{"formula": "Zr6CN5", "sg": "C2/m", "case": "+2% uniaxial strain along [010]", "xc": "revTPSS", "calculated band gap Eg [eV]": 0.0}